- monoclinic AlNbO4: a calculation of effective masses (r2SCAN on HSE06's structure, without spin-orbit coupling) (remark: or more) maximum directional electron effective mass 50 m0
- Pb4ZrTi3O12 (I4mm): a calculation of effective masses (r2SCAN on HSE06's structure, without spin-orbit coupling) (remark: or more) maximum directional electron effective mass 50 m0